Computed values

According to rev-vdW-DF2, solid C6H18SSi2 (SMILES C[Si](C)(C)S[Si](C)(C)C) (crystal of discrete molecules packed in C2/c, 2 f.u. in the primitive cell) has a mean Si–S bond distance of 2.172 Å, a mean Si–C bond distance of 1.879 Å, a shortest intermolecular d(H···H) of 2.30 Å, a min. intermol. S-H dist. of 3.05 Å and a min. intermol. C-H dist. of 3.02 Å.